Simulation summary

Ba2NbVO6 (I4/mmm) by r2SCAN meta-GGA → −ε_1/ε_2 at 633 nm 0.00, reflectance at 633 nm 35 %, mean imaginary relative permittivity ε″ due to interband transitions in the 800–2500 nm range 0.0, spectrally averaged (700–1350 nm) volume-normalised absorption of a small nanosphere in water 0.096 μm² per μm³, spectrally averaged (400–700 nm) volume-normalised absorption of a small nanosphere in water 9.8 μm² per μm³
VFe3Si2 (P-3m1) by r2SCAN meta-GGA → −ε_1/ε_2 at 633 nm 0.00, reflectance at 633 nm 55 %